Q: What does optB88-vdW//rev-vdW-DF2 give for Ta(NH)F2 adsorbed on N-terminated ε-TaN(10-11) (remark: the same calculation in rev-vdW-DF2 missed its lab check)?
A: The formation energy relative to Ta(s), HF(g), NH3(g) and H2(g) is -5.80 eV.